Simulation summary

PBEsol + transition-state theory with r²SCAN vibrations gives V_Zr–V_Si complex in ZrSi (Cmcm, No. 63) (remark: the same calculation in r2SCAN missed its lab check on diffusion in compounds) a base-10 logarithm of the a-axis defect diffusivity in cm²/s at 300 °C of -18.0.
r²SCAN+rVV10 predicts that the reaction Y-O + H2O → Y-OH + H-O of one molecule with one Y-O bond in glassy Y$_2$O$_3$ (at one 2.18 Å bond picked as typical, with the attacked Y bonded to 6 O, and the leaving O to 5 Y at angles of 85°, 103°, 118° and 150° to the bond, before the molecule comes) (remark: a learned potential made the glass) has a QTAIM charge of the attacked Y center of 2.16 e and an atoms-in-molecules (AIM) net charge of the leaving oxygen of -1.44 e.